Simulation summary

- Sr8CoMn2N8 [C2/m]: r²SCAN total magnetic moment per atom 0.05 μB per atom
- Co3Pd [P-6m2]: r²SCAN total magnetic moment per atom 1.47 μB per atom
- UNi2 [P63/mmc]: r²SCAN total magnetic moment per atom 0.00 μB per atom [observed: saturation moment per atom = 0.04 μB]
- Ba8Si [I4/mmm]: r²SCAN total magnetic moment per atom 0.00 μB per atom
- Ni3PdCu [C2/m]: r²SCAN total magnetic moment per atom 0.47 μB per atom
- MnMo2Cl10 [P-1]: r2SCAN+U+rVV10 total magnetic moment per atom 0.08 μB per atom
- Ba4Sr5 [P63/mcm]: r²SCAN total magnetic moment per atom 0.02 μB per atom
- CuPd2O4 [Fd-3m]: r²SCAN total magnetic moment per atom 0.00 μB per atom
- CaLa2YCo [P4/mmm]: r²SCAN total magnetic moment per atom 0.00 μB per atom
- Hf3MnN [Cmcm]: r²SCAN total magnetic moment per atom 0.00 μB per atom
- Na3LiU2Te6 [C2/m]: r2SCAN+rVV10 total magnetic moment per atom 0.00 μB per atom
- CrCuAl2 [P4/mmm]: r²SCAN total magnetic moment per atom 0.00 μB per atom
- FeBrCl [Cmc21]: r2SCAN+U+rVV10 total magnetic moment per atom 0.00 μB per atom
- Na2FeGeS4 [I-4]: r²SCAN total magnetic moment per atom 0.50 μB per atom
- Na2YPaS4 [P2/m]: r²SCAN total magnetic moment per atom 0.00 μB per atom
- CuCr4S8 [F-43m]: r²SCAN total magnetic moment per atom 0.72 μB per atom